r²SCAN+rVV10 gives AgSeS2O8 (C2/m) a bulk modulus B0 of 33 GPa.